Q: What does r2SCAN-D4/SMD//B3LYP-D4 give for the reaction in which the F⁻ anion, accompanied by the NH4⁺ cation, splits the Si–C bond of Si(OH)2F–CH3 (a cluster model of a low-dielectric-constant organosilicate) in water (with 3 extra water molecules treated explicitly, 1 mol L⁻¹ preassembled etchant, via an associative pathway) (remark: this method missed its lab check)?
A: The ΔG‡(25 °C, largest rise from reactants or any earlier minimum) is 153.4 kJ mol⁻¹ and the per-bond log10 TST rate (rate in s⁻¹) for 1 M preassociated etchant at T = 25 °C is -14.1.

Task: estimate the DLPNO-CCSD(T)/CBS//B3LYP-D4 plus ωB97M-V/SMD solvation result for aqueous Ge-Si scission with OH⁻ as the etching species (GeH2(SiH3)-SiH3 cluster for SiGe) (1 extra explicit H2O, etchant concentration 1 mol/L, direct, adduct-free) (remark: this method missed its lab check; with so few waters the barrier may be far off; ωB97M-V's barriers for Ge and SiGe are far above those from measured etch rates).
Answer: ΔG‡(25 °C, largest rise from reactants or any earlier minimum) 101.8 kJ mol⁻¹ and log10 of the pseudo-first-order Eyring rate constant per bond in s⁻¹ at 25 °C and 1 mol/L etchant -5.0